DFT results

We ran r2SCAN+rVV10 on AgIn3As2S2 in P-4m2 and found that its average volume per atom is 26.1 Å³/atom.
When Cu4 Ge2 Sn2 Tb3 in Immm, no. 71 is calculated with r2SCAN, the average volume per atom is 19.0 Å³/atom.